DFT results

We ran LAK on r²SCAN geometries on a Ga atom (bonded to 4 O; 3.66 Å from the defect) at interstitial H (charge +1; as a hydroxyl; nearest metals Zn at 2.6 Å, In at 2.6 Å, In at 2.7 Å, Ga at 3.4 Å and Ga at 3.4 Å) in amorphous InGaZnO4 (cooled at 270 K/ps) (remark: such values missed their lab check; a learned potential made the glass) and found that its quadrupole coupling C_Q of ⁷¹Ga is 18.3 MHz.